{"formula": "Sc8CO3N3", "sg": "R-3m", "xc": "DFT (r2SCAN)", "mean atoms-in-molecules (AIM) basin volume for Sc [Å3]": 10.1, "mean atoms-in-molecules (AIM) basin volume for C [Å3]": 15.2, "mean atoms-in-molecules (AIM) basin volume for O [Å3]": 13.1, "mean atoms-in-molecules (AIM) basin volume for N [Å3]": 14.3}
{"formula": "IrCoNb2Ge2", "sg": "Pm, No. 6", "xc": "DFT (r2SCAN)", "mean atoms-in-molecules (AIM) basin volume for Nb [Å3]": 14.2, "mean atoms-in-molecules (AIM) basin volume for Co [Å3]": 14.3, "mean atoms-in-molecules (AIM) basin volume for Ir [Å3]": 22.0, "mean atoms-in-molecules (AIM) basin volume for Ge [Å3]": 17.4}
{"formula": "RhNbCa", "sg": "P4/nmm, No. 129", "xc": "r2SCAN+rVV10", "mean atoms-in-molecules (AIM) basin volume for Ca [Å3]": 17.6, "mean atoms-in-molecules (AIM) basin volume for Nb [Å3]": 15.5, "mean atoms-in-molecules (AIM) basin volume for Rh [Å3]": 29.2}
{"formula": "CaFeZr2N4", "sg": "Cmcm", "xc": "DFT (r2SCAN)", "mean atoms-in-molecules (AIM) basin volume for Ca [Å3]": 12.2, "mean atoms-in-molecules (AIM) basin volume for Fe [Å3]": 9.3, "mean atoms-in-molecules (AIM) basin volume for Zr [Å3]": 11.1, "mean atoms-in-molecules (AIM) basin volume for N [Å3]": 14.2}
{"formula": "Sc2CuAuC", "sg": "P4/mmm", "xc": "DFT (r2SCAN)", "mean atoms-in-molecules (AIM) basin volume for Sc [Å3]": 10.5, "mean atoms-in-molecules (AIM) basin volume for Cu [Å3]": 14.1, "mean atoms-in-molecules (AIM) basin volume for Au [Å3]": 29.8, "mean atoms-in-molecules (AIM) basin volume for C [Å3]": 13.4}
{"formula": "MoW", "sg": "Fd-3m, No. 227", "xc": "DFT (r2SCAN)", "mean atoms-in-molecules (AIM) basin volume for W [Å3]": 16.6, "mean atoms-in-molecules (AIM) basin volume for Mo [Å3]": 14.9}
{"formula": "Mn2FeSi", "sg": "Pmmm", "xc": "DFT (r2SCAN)", "mean atoms-in-molecules (AIM) basin volume for Mn [Å3]": 11.0, "mean atoms-in-molecules (AIM) basin volume for Fe [Å3]": 11.8, "mean atoms-in-molecules (AIM) basin volume for Si [Å3]": 14.7}
{"formula": "orthorhombic PdSe2", "sg": "Pbca, No. 61", "xc": "r2SCAN+rVV10", "mean atoms-in-molecules (AIM) basin volume for Pd [Å3]": 18.8, "mean atoms-in-molecules (AIM) basin volume for Se [Å3]": 23.4}
{"formula": "Zn4Au3Rh2", "sg": "P-3m1, No. 164", "xc": "DFT (r2SCAN)", "mean atoms-in-molecules (AIM) basin volume for Rh [Å3]": 16.6, "mean atoms-in-molecules (AIM) basin volume for Au [Å3]": 18.7, "mean atoms-in-molecules (AIM) basin volume for Zn [Å3]": 10.8}
{"formula": "SnInBa2Te5", "sg": "Cmc21, No. 36", "xc": "r2SCAN+rVV10", "mean atoms-in-molecules (AIM) basin volume for Ba [Å3]": 28.5, "mean atoms-in-molecules (AIM) basin volume for In [Å3]": 23.5, "mean atoms-in-molecules (AIM) basin volume for Sn [Å3]": 24.8, "mean atoms-in-molecules (AIM) basin volume for Te [Å3]": 43.9}
{"formula": "Ac2LaK3Te6", "sg": "C2/m, No. 12", "xc": "r2SCAN+rVV10", "mean atoms-in-molecules (AIM) basin volume for K [Å3]": 22.8, "mean atoms-in-molecules (AIM) basin volume for La [Å3]": 24.2, "mean atoms-in-molecules (AIM) basin volume for Ac [Å3]": 27.6, "mean atoms-in-molecules (AIM) basin volume for Te [Å3]": 55.3}
{"formula": "BiCu7O12", "sg": "Im-3", "xc": "DFT (r2SCAN)", "mean atoms-in-molecules (AIM) basin volume for Bi [Å3]": 14.7, "mean atoms-in-molecules (AIM) basin volume for Cu [Å3]": 7.9, "mean atoms-in-molecules (AIM) basin volume for O [Å3]": 10.2}
{"formula": "PuCs2O3", "sg": "Cmc21, No. 36", "xc": "r2SCAN+U", "mean atoms-in-molecules (AIM) basin volume for Cs [Å3]": 35.1, "mean atoms-in-molecules (AIM) basin volume for Pu [Å3]": 19.0, "mean atoms-in-molecules (AIM) basin volume for O [Å3]": 18.1}
{"formula": "Sc2ZrZn5", "sg": "Amm2", "xc": "DFT (r2SCAN)", "mean atoms-in-molecules (AIM) basin volume for Sc [Å3]": 11.9, "mean atoms-in-molecules (AIM) basin volume for Zr [Å3]": 16.2, "mean atoms-in-molecules (AIM) basin volume for Zn [Å3]": 19.6}
{"formula": "HgAs2", "sg": "P-3m1, No. 164", "xc": "r2SCAN+rVV10", "mean atoms-in-molecules (AIM) basin volume for Hg [Å3]": 33.0, "mean atoms-in-molecules (AIM) basin volume for As [Å3]": 23.8}
{"formula": "BiSnAu2", "sg": "Pm, No. 6", "xc": "DFT (r2SCAN)", "mean atoms-in-molecules (AIM) basin volume for Au [Å3]": 23.7, "mean atoms-in-molecules (AIM) basin volume for Sn [Å3]": 22.0, "mean atoms-in-molecules (AIM) basin volume for Bi [Å3]": 24.1}